{"formula": "adsorbate-free Pt(111)", "case": "reaction Co(C5H5)(CO)* → Co(C5H5)* + CO* (further dissociation; following CoCp(CO)2 → Co(C5H5)(CO)* + CO*; the grafted Co is bonded to three Pt of the surface), 1.07 nm² cell", "xc": "transition-state theory on r2SCAN+rVV10", "remark": "not checked against measurements; its electronic state is in doubt", "base-10 logarithm of the rate constant (s⁻¹) at 100 °C, with the start of the path as the reference state": 9.3, "base-10 logarithm of the rate constant (s⁻¹) at 200 °C, with the start of the path as the reference state": 10.1, "base-10 logarithm of the rate constant (s⁻¹) at 300 °C, with the start of the path as the reference state": 10.6, "base-10 logarithm of the rate constant (s⁻¹) at 400 °C, with the start of the path as the reference state": 11.0}
{"formula": "amorphous In-Ga-O with In:Ga = 1:1", "case": "O atom (neighbours Ga at 1.85 Å (which has 5 O), Ga at 1.90 Å (6 O), Ga at 1.95 Å (5 O); 3.39 Å from the defect) at an O vacancy holding one H (charge +1; as H on metal; the missing O was bonded to 1 In and 2 Ga; nearest metals Ga at 1.9 Å, In at 2.3 Å, Ga at 2.8 Å, In at 3.5 Å and In at 3.6 Å)", "xc": "r²SCAN", "remark": "not checked against measurements; a learned potential made the glass; without the cell's charged background, about 0.2 eV higher per unit of positive charge; with the core hole its sign may differ", "O 1s BE shift (initial state only) vs. mean O BE of the defect-free film [eV]": -0.71, "initial-state contribution to the O 1s binding energy shift, referenced to the same atom with no defect present [eV]": -0.22}
{"formula": "N diffusion along the coincidence interface of Cu(111) with Ru(0001)", "case": "matched at 13:12 surface cells, rotated by 16.1°, Ru strained by -2.7% and -2.7%", "xc": "r²SCAN", "remark": "this method missed its lab check; an idealized interface", "energy barrier for interstitial nitrogen migration parallel to [-101] [eV]": 1.24, "energy barrier for interstitial nitrogen migration parallel to [1-21] [eV]": 1.24}
{"formula": "4H-SiC", "sg": "P6_3mc, No. 186", "case": "Ru substituting for Si (Ru_Si), 4H polytype, hexagonal (h) Si site, charge +1, 1 unpaired electron, no free-carrier scattering, averaged over directions", "xc": "HSE06 (partly with r2SCAN force constants) + T-matrix and Boltzmann transport", "remark": "the same calculation in r2SCAN missed its lab check on dopants that give free carriers; the defect's scattering is probably a little low; leaves out scattering by the defect's spin or reorientation; rough, as its electronic state depends on the k-points; the force constants are rough", "threshold defect concentration (10% decrease in lattice thermal conductivity κ_lat, 300 K) [cm⁻³]": 1.2e+18, "threshold defect concentration (50% decrease in lattice thermal conductivity κ_lat, 300 K) [cm⁻³]": 4.1e+19}